Simulation summary

V6NiSi [Pm-3], 1 + 1 superlattice by GGA-PBE (remark: doubtful) -> average DOS within approximately ±0.4 eV of the Fermi level 1.293 states/eV per atom, spin polarisation in the vicinity of the Fermi level 5.24 %
ThPSe [P4/nmm, no. 129] by vdW-DF-cx (remark: doubtful: the cells may differ in a second way, such as a distortion that only some of them made, so their differences needn't come from the stated change) -> average DOS within approximately ±0.4 eV of the Fermi level 0.295 states/eV per atom
Mg2CdAs2 [P-4m2] by r²SCAN -> average DOS within approximately ±0.4 eV of the Fermi level 0.085 states/eV per atom
HfTiPdZn [P4mm, no. 99], superlattice with a 1 + 1 repeat by DFT-LDA -> average DOS within approximately ±0.4 eV of the Fermi level 0.934 states/eV per atom
AuAgSn2 [Pmma, no. 51] by GGA-PBEsol -> average DOS within approximately ±0.4 eV of the Fermi level 0.354 states/eV per atom
PtPdTe2S2 [Pm, no. 6] by r²SCAN -> average DOS within approximately ±0.4 eV of the Fermi level 0.316 states/eV per atom
La2MnCoSiGe [Pmm2], 1 + 1 superlattice by GGA-PBEsol (remark: doubtful: the average over energy may be far from the value at the Fermi level itself, and can even change the other way) -> average DOS within approximately ±0.4 eV of the Fermi level 0.872 states/eV per atom, spin polarisation in the vicinity of the Fermi level -17.18 %
TaCuS2 [P6_3mc, no. 186] by GGA-PBE -> average DOS within approximately ±0.4 eV of the Fermi level 0.059 states/eV per atom